Crystal, Symmetry, System, Theory, Remark, Formation energy [eV]
HgZnSe2, "P1, #1", "neutral Zn-on-Hg antisite (site 1 of 2), supercell size: 32 atoms, reference: pure elements", PBEsol, -, -0.87
Ba2Pd3AgSb4, P-4m2, "neutral Ba interstitial, 30-atom cell, from the pure elements", PET-MAD-S 1.6 (machine-learned potential), -, 2.83
Cs2Mn3Te4, Ibam, "neutral Te vacancy, 36-atom cell, from the pure elements", r2SCAN+rVV10, not the ground state; doubtful: it includes the strain energy of another functional's geometry, 3.48
MgScNi4, "F-43m, #216", "neutral Sc-on-Mg antisite, supercell size: 24 atoms, reference: pure elements", PBEsol, -, -0.66
Sr2MnSi2O7 melilite, -, "neutral O-site vacancy (site 1 of 3), supercell size: 48 atoms, reference: pure elements", PBEsol, -, 5.31
SrCa2Mg9, R-3m, "neutral Sr-on-Mg antisite (site 2 of 3), 48-atom cell, from the pure elements", r2SCAN+D3(BJ)-ATM, -, 0.79
Hf3Zr3TaN8, "R-3m, #166", "neutral Zr-site vacancy, supercell size: 30 atoms, reference: pure elements", r2SCAN, -, 2.96
Cd4Hg3S6Se, R3m, "neutral Se-on-S antisite (site 1 of 6), 42-atom cell, from the pure elements", r2SCAN+D3(BJ)-ATM, -, 0.23
AgMnInTe3, "P1, #1", "neutral Te self-interstitial, supercell size: 36 atoms, reference: pure elements", r2SCAN+rVV10, doubtful: it includes the strain energy of another functional's geometry, 1.34
GaAlAsSb, "P-4m2, #115", "neutral Al-site vacancy (next to 4 As), supercell size: 32 atoms, reference: pure elements", LDA, doubtful: it includes the strain energy of another functional's geometry, 3.62
Co3Ni5, "P2/m, #10", "neutral Co-on-Ni antisite (site 1 of 3), Ni-rich case, periodic cell with 32 atoms", PBEsol, -, 0.03
Zr3TiN4, "I4/mmm, #139", "neutral N-site vacancy (next to 1 Ti and 5 Zr), supercell size: 32 atoms, reference: pure elements", MACE-MPA-0 (machine-learned potential), -, 2.97